crystal; case; method; remark; result
substrate-free ZrO2 film 5 cation layers thick, cut parallel to the (101) plane of the tetragonal P42/nmc crystal; ε∥ = +3% (biaxial), both faces clean, (hkl) in the 3.6 × 3.6 × 5.2 Å setting; r2SCAN+rVV10; "not checked against measurements; it may have no barrier to the lower form; only metastable"; "mean bond length of O bound to 2 cations (at the surface) 2.04 Å; mean Bader charge of O bound to 2 cations (at the surface) -1.28 e; mean bond length of O bound to 3 cations (at the surface) 2.19 Å; mean Bader charge of O bound to 3 cations (at the surface) -1.35 e; mean bond length of O bound to 4 cations (at the surface) 2.23 Å; mean Bader charge of O bound to 4 cations (at the surface) -1.33 e"
a free-standing (211) film of 4 cation layers cut from antipolar orthorhombic (Pbca) Hf0.5Zr0.5O2; indexed on a 10.0 × 5.2 × 5.1 Å cell, Hf and Zr in alternate planes, bare; r2SCAN+rVV10; not checked against measurements; "mean bond length of O bound to 2 cations (at the face with the higher vacuum level) 1.99 Å; mean Bader charge of O bound to 2 cations (at the face with the higher vacuum level) -1.25 e; mean bond length of O bound to 3 cations (at the face with the higher vacuum level) 2.16 Å; mean Bader charge of O bound to 3 cations (at the face with the higher vacuum level) -1.34 e; mean bond length of O bound to 4 cations (at the face with the higher vacuum level) 2.18 Å; mean Bader charge of O bound to 4 cations (at the face with the higher vacuum level) -1.34 e"
slab model of the antipolar orthorhombic Pbca HfO2 (210) surface (free-standing, 3 cation layers); pristine surface, indexed using lattice parameters 10.0, 5.2 and 5.0 Å; r2SCAN+rVV10; "not checked against measurements; it may have no barrier to the lower form; only metastable"; "mean bond length of O bound to 2 cations (at the face with the lower vacuum level) 2.01 Å; mean Bader charge of O bound to 2 cations (at the face with the lower vacuum level) -1.25 e; mean bond length of O bound to 3 cations (at the face with the lower vacuum level) 2.11 Å; mean Bader charge of O bound to 3 cations (at the face with the lower vacuum level) -1.31 e"